DFT results

SrIn2As2 in P63/mmc (-1.2% uniaxial strain along [11-20]) was studied in DFT (PBEsol), where its E(ε) − E(0) equals 1.037 meV atom⁻¹ and its axial stress under uniaxial loading (tensile positive) equals -0.966 GPa.
InAlO3 in R32 (+1.5% uniaxial strain along [1-100]) was studied in PET-MAD-S 1.6 (machine-learned potential), where its E(ε) − E(0) equals 1.974 meV atom⁻¹ and its axial stress under uniaxial loading (tensile positive) equals 4.001 GPa.
ScInN2 in R-3m, No. 166 (+0.8% uniaxial deformation along [0001]) was studied in PET-MAD-S 1.6 (machine-learned potential), where its E(ε) − E(0) equals 0.878 meV atom⁻¹ and its axial stress under uniaxial loading (tensile positive) equals 2.826 GPa.
Within SevenNet-0 (machine-learned potential), BaPbTi2O6 in P4/mmm, No. 123 (under biaxial strain of -2.25% in the (001) plane, other dimensions fixed) is found to have an E(ε) − E(0) of 16.74 meV atom⁻¹ and a mean in-plane stress (negative in compression) of -9.864 GPa.
Sc3In2N5 in I4/mmm, No. 139 ((001) plane strained biaxially by -2%) was studied in DFT (PBEsol), where its E(ε) − E(0) equals 12.42 meV atom⁻¹ and its mean in-plane stress (negative in compression) equals -8.684 GPa.
Ag2InGaTe4 in Ama2, No. 40 (under biaxial strain of +2% in the (001) plane, other dimensions fixed) was studied in PET-OMAD-S (machine-learned potential), where its E(ε) − E(0) equals 6.837 meV atom⁻¹ and its mean in-plane stress (negative in compression) equals 1.624 GPa.
Within rigid-ion Morse (force field), BaSrZr2O6 in Fm-3m, No. 225 ((111) plane strained biaxially by -0.8%) is found to have an E(ε) − E(0) of 1.747 meV atom⁻¹ and a mean in-plane stress (negative in compression) of -2.416 GPa.
Ba2PbSnO6 in P4/mmm (+0.5% uniaxial strain along [110]) was studied in PET-OMAD-S (machine-learned potential), where its E(ε) − E(0) equals 0.251 meV atom⁻¹ and its axial stress under uniaxial loading (tensile positive) equals 1.063 GPa.